Computed values

Calculations on NdPrCs2S4 (P2/m) with r2SCAN+rVV10 yield a volume of 31.1 Å³/atom.